Calculated properties

Intact adsorbed 1,3-dimethylimidazol-2-ylidene on (0001) face of ruthenium with 25% of its hcp hollows filled by oxygen in a 2×2 superstructure (adsorbed at an areal density of 0.99/nm²) was studied in r2SCAN on r2SCAN+rVV10 geometries (remark: a bond of the surface opens), where its electron work function (EWF) with adsorbate equals 3.59 eV. Reacted SiH2(NMe2)2 (split into C4H12N2Si (on Rh) and 2 × H (on Rh)) on clean (111) surface of rhodium (adsorbed at an areal density of 1.01/nm²) was studied in r2SCAN on r2SCAN+rVV10 geometries (remark: other products may be lower), where its electron work function (EWF) with adsorbate equals 3.76 eV. Intact adsorbed WF6 on bare (010) surface of NiSi (space group Pnma, b < a and b < c) (adsorbed at an areal density of 0.89/nm²) was studied in r2SCAN on r2SCAN+rVV10 geometries (remark: the thin slab distorts; the surface is metastable, as it has a lower form; partly dissociated, with a bond stretched by over 18%; at best metastable, as a reacted form is lower), where its electron work function (EWF) with adsorbate equals 5.22 eV. Within r2SCAN on r2SCAN+rVV10 geometries, reacted HfCp2Me2 (split into C11H13Hf (on O) and CH3 (on Mo)) on Mo(110), with half a layer of O in threefold hollows (2×1) (coverage 0.89 per nm²) (remark: other products may be lower) is found to have an electron work function (EWF) with adsorbate of 3.84 eV.